r2SCAN predicts that tetragonal Sc2IrSi2 in P4/mbm, no. 127 has a resistivity times mean free path along worst axis of 21.0 ×10⁻¹⁶ Ω m².
r2SCAN gives tetragonal Na3Ba4Mg in P4/mmm, no. 123 a mean Bader basin volume (Na) of 43.2 Å³, a mean Bader basin volume (Ba) of 52.1 Å³ and a mean Bader basin volume (Mg) of 61.1 Å³.
r2SCAN+rVV10 gives monoclinic BiInS2 in P2, no. 3 an absorption of a small sphere in water (400 to 700 nm) of 18 μm²/μm³ and an absorption of a small sphere in water (700 to 1350 nm) of 11 μm²/μm³.
r2SCAN+U+rVV10 predicts that Cd2MnI6 in P-31m has a formation energy of -0.75 eV per atom.
r2SCAN+rVV10 shifted to the HSE06 gap predicts that monoclinic C6H8CuIN2 in P2_1/c, no. 14 has a refractive index at 589 nm (at 20° from a) of 1.83, a refractive index at 589 nm (at 25° from c) of 2.10 and a refractive index at 589 nm (along b) of 2.11.
r2SCAN+U gives monoclinic BaCuFeF7 in Cc, no. 9 a shear modulus of 28.1 GPa, a Young's modulus of 73.8 GPa, a Poisson ratio of 0.31, a density of 4.91 g/cm³, a hydrostatic bulk modulus of 65.0 GPa and a universal anisotropy index of 0.60.
In the lab, EuB2O4 (Pbcn) shows a density of 4.61 g/cm³. r2SCAN gives EuB2O4 in Pbcn a shear modulus of 37.9 GPa, a Young's modulus of 97.8 GPa, a Poisson ratio of 0.29, a density of 4.62 g/cm³, a hydrostatic bulk modulus of 61.5 GPa and a universal anisotropy index of 3.6.
r2SCAN predicts that CrFeNi2 in I-4m2 has a mean Bader basin volume (Cr) of 10.2 Å³, a mean Bader basin volume (Fe) of 11.3 Å³ and a mean Bader basin volume (Ni) of 12.1 Å³.
r2SCAN gives FePd8Au2 in C2/m a bulk modulus of 178 GPa.
r2SCAN predicts that cubic Ba2LaPdO6 in Fm-3m, no. 225 has a field gradient Vzz (Ba) of 0.00 ×10²¹ V/m², a field gradient Vzz (La) of 0.00 ×10²¹ V/m², a field gradient Vzz (Pd) of 0.00 ×10²¹ V/m², a field gradient Vzz (O) of 8.89 ×10²¹ V/m², a field gradient's asymmetry (O) of 0.00 and a quadrupole coupling size (O) of 5.50 MHz.
r2SCAN gives triclinic AgInSn in P1, no. 1 a states at the Fermi level of 0.33 per eV per atom.
r2SCAN+U+rVV10 gives CuPd2F6 in C2/c a nearest neighbours (Cu–F) of 1.90 Å and a nearest neighbours (Pd–F) of 1.98 Å.
r2SCAN+rVV10 predicts that monoclinic AgAuSe in Cc, no. 9 has an electron density of states mass of 0.40 m_e, an effective density of conduction states at 300 K of 6.4e+18 per cm³, a distance to the next conduction band of 0.92 eV, a hole mass of 0.96 m_e, a hole density of states mass of 2.9 m_e and an effective density of valence states at 300 K of 1.3e+20 per cm³.
r2SCAN gives Rh6Al5Si in Immm a bulk modulus of 219 GPa.
HSE06 predicts that triclinic Mn2NbV3(PO4)6 in P1, no. 1 has a calculated least direct gap of 2.69 eV.
r2SCAN predicts that hexagonal CaPt in P6_3/mmc, no. 194 has an electrons per atom (filled shells, Pt 5d) of 9.5 and a band centre from the Fermi level (filled shells, Pt 5d) of -2.86 eV.